{"compound": "PdSe2F", "space_group": "C2221, No. 20", "method": "r2SCAN meta-GGA", "lowest optical phonon at the zone centre (negative if imaginary) [cm⁻¹]": 60.23}
{"compound": "CaYIr4", "space_group": "F-43m, No. 216", "system": "(001) biaxial strain, ε = +3%", "method": "GGA-PBEsol", "lowest optical phonon at the zone centre (negative if imaginary) [cm⁻¹]": 55.36}
{"compound": "KNa2TlBrCl3", "space_group": "Pm, No. 6", "system": "(001) biaxial strain, ε∥ = +3%, ε⊥ = 0", "method": "GGA-PBEsol", "lowest optical phonon at the zone centre (negative if imaginary) [cm⁻¹]": 43.90}
{"compound": "GaAs", "space_group": "P42/mnm, No. 136", "system": "(001) biaxial strain, ε = +2.4%", "method": "GFN1-xTB (tight binding)", "lowest optical phonon at the zone centre (negative if imaginary) [cm⁻¹]": 29.15}
{"compound": "Zr2VSe3Te3", "space_group": "P3m1, No. 156", "method": "rVV10", "lowest optical phonon at the zone centre (negative if imaginary) [cm⁻¹]": 21.41}
{"compound": "Y2AsN", "space_group": "P4/mmm", "method": "DFT-LDA", "lowest optical phonon at the zone centre (negative if imaginary) [cm⁻¹]": -167.0}
{"compound": "NiIn2", "space_group": "I4/mcm", "method": "GGA-PBEsol", "lowest optical phonon at the zone centre (negative if imaginary) [cm⁻¹]": 88.53}
{"compound": "SrIrO6I", "space_group": "P312, No. 149", "method": "BLYP", "lowest optical phonon at the zone centre (negative if imaginary) [cm⁻¹]": 61.39}
{"compound": "Pb3Sn2S3Se2", "space_group": "R3m, No. 160", "system": "at a pressure of 2 GPa", "method": "r2SCAN meta-GGA", "lowest optical phonon at the zone centre (negative if imaginary) [cm⁻¹]": 29.23}
{"compound": "Si7C", "space_group": "Pmm2, No. 25", "system": "constrained to the Ge7C lattice", "method": "SevenNet-0 (machine-learned potential)", "remark": "doubtful: it relaxed to a cell whose proportions differ from the given one's by over 8%", "lowest optical phonon at the zone centre (negative if imaginary) [cm⁻¹]": 140.0}
{"compound": "Sr2CaInN", "space_group": "P4/mmm, No. 123", "method": "HSE12s", "lowest optical phonon at the zone centre (negative if imaginary) [cm⁻¹]": 77.69}
{"compound": "Mg2ZrIn", "space_group": "P4/mmm, No. 123", "method": "HSE06 hybrid DFT", "lowest optical phonon at the zone centre (negative if imaginary) [cm⁻¹]": 133.1}
{"compound": "Heusler Co2MnGa", "space_group": "Fm-3m, No. 225", "system": "(111) biaxial strain, ε = +1%", "method": "r2SCAN meta-GGA", "lowest optical phonon at the zone centre (negative if imaginary) [cm⁻¹]": 214.9}
{"compound": "In2GaP2Bi", "space_group": "Cm, No. 8", "method": "PET-OMat-S (machine-learned potential)", "lowest optical phonon at the zone centre (negative if imaginary) [cm⁻¹]": 41.82}
{"compound": "BaSrInAsO6", "space_group": "F-43m, No. 216", "method": "GGA-PBEsol", "lowest optical phonon at the zone centre (negative if imaginary) [cm⁻¹]": -116.5}
{"compound": "YTaC2", "space_group": "R-3m", "method": "HSE06 hybrid DFT", "lowest optical phonon at the zone centre (negative if imaginary) [cm⁻¹]": 126.7}